- Cs2Se2Cl (C2/m, monoclinic): r2SCAN+rVV10 mean Bader charge (Cs) 0.83 e, mean Bader charge (Se) -0.40 e, mean Bader charge (Cl) -0.85 e